DFT results

[r²SCAN] H₂LiNSr₂ (101) [Pnma], SrH-terminated, with H beneath: energy of filled surface states above the top of the valence band = 0.11 eV, unoccupied surface-state position below the conduction band edge = 0.67 eV, half the trace of the surface stress tensor (tensile positive) = 0.0 N/m